Calculated properties

- AuSb(1 0 0) slab in Pnma, #62, slab thickness = 12.3 Å: HSE density of states within about 0.4 eV of the Fermi energy 0.377 states/eV per atom
- Ag2MnSnS4 in I-42m, #121: GGA-PBEsol (remark: doubtful: the moment doesn't fit the electron count, so bands are partly filled on this k-mesh) density of states within about 0.4 eV of the Fermi energy 0.152 states/eV per atom, spin polarization around the Fermi energy 47.38 %, maximum local spin moment 4.035 μB
- 6R-tantalum disulfide, Ca substituting for Ta (Ca(Ta)) (site 2 of 2), 1 in every 8 substituted: r2SCAN+rVV10 density of states within about 0.4 eV of the Fermi energy 0.371 states/eV per atom
- B20 NiSi in P213, Sn substituting for Si, 12.5% Sn: DFT-LDA density of states within about 0.4 eV of the Fermi energy 0.367 states/eV per atom
- WRu3Si2 in P4/mmm, Ge substituting for Si, 25% Ge: EV93 density of states within about 0.4 eV of the Fermi energy 0.442 states/eV per atom
- L10 AuCu in P4/mmm, Co substituting for Au, 1 in 16: GGA-PBEsol density of states within about 0.4 eV of the Fermi energy 0.365 states/eV per atom, spin polarization around the Fermi energy -22.12 %, cell spin magnetic moment 1.07 μB, maximum local spin moment 1.285 μB
- Pd6InSb in P-6m2, #187, neutral antisite Sb on the Pd sublattice (Sb(Pd)) (site 2 of 2), 24-atom host supercell: OFR2 density of states within about 0.4 eV of the Fermi energy 0.467 states/eV per atom
- Hf3Zr4TiN8 in R-3m, Se substituting for N (next to 3 Hf and 3 Zr), 1 in 16: r²SCAN density of states within about 0.4 eV of the Fermi energy 0.342 states/eV per atom
- TaVPt6 in P4/mmm, #123, neutral antisite Ta on the Pt sublattice (Ta(Pt)) (next to 8 Pt and 4 V), 32-atom host supercell: r²SCAN (remark: doubtful) density of states within about 0.4 eV of the Fermi energy 0.661 states/eV per atom, spin polarization around the Fermi energy 46.21 %, cell spin magnetic moment 9.878 μB
- SrZn3Ga9 in P-1, #2: SOGGA density of states within about 0.4 eV of the Fermi energy 0.343 states/eV per atom
- Ti2WSi2 in P4/mbm, #127, neutral vacant Ti site (Va(Ti)), 30-atom host supercell: GGA-PBEsol density of states within about 0.4 eV of the Fermi energy 0.473 states/eV per atom
- Sn3Se4 in R-3m, #166: vdW-DF-C09 density of states within about 0.4 eV of the Fermi energy 0.457 states/eV per atom
- V3Cr3Mn2 in Pmmm, #47, Co substituting for Cr (Co(Cr)) (next to 2 Cr and 6 V), 1 in every 12 substituted: r²SCAN (remark: doubtful: the cells may be in different spin or electronic states, so their differences needn't come from the stated change) density of states within about 0.4 eV of the Fermi energy 0.484 states/eV per atom
- La7RuPt4 in Cm, #8, Au substituting for Pt (Au(Pt)) (site 4 of 4), 1 in every 12 substituted: HSEsol density of states within about 0.4 eV of the Fermi energy 0.614 states/eV per atom
- Ir5Ge7 in I4mm, Ru substituting for Ir (5-fold site), 1 in 15: HISS density of states within about 0.4 eV of the Fermi energy 0.327 states/eV per atom
- BaAuCu in P-6m2, Ag substituting for Au, 1 in 8: DFT-LDA (remark: doubtful) density of states within about 0.4 eV of the Fermi energy 0.394 states/eV per atom